DFT results

formula & space group & method & remark & magnetization M [μB per atom] \\
\hline
cubic USi$_{3}$ & No. 221 & r2SCAN & in its own antiferromagnetic order & 0.00 \\
Ba2YCu3O7 & Pmmm & vdW-DF-cx & - & 0.00 \\